Simulation summary

cubic ScAgCuMg (F-43m)
functional: BEEF-vdW
heat of formation: -0.22 eV per atom